Simulation summary

| Crystal | System | Theory | Remark | Maximum Gibbs energy rise from the reactants or any minimum to a later transition state at 25 °C [kJ/mol] |
|---|---|---|---|---|
| aqueous cleavage of the Si-C bond of SiH-CH2 at a corner of the cage Si4(CH2)6, whose other corners bear H (a cluster model of SiC) by HF | explicit solvation +3 H2O, 1 M etchant, an alternative to the best path found, dissociative | PBE0-D3(BJ)/SMD//B3LYP-D4 | this method missed its lab check | 194.1 |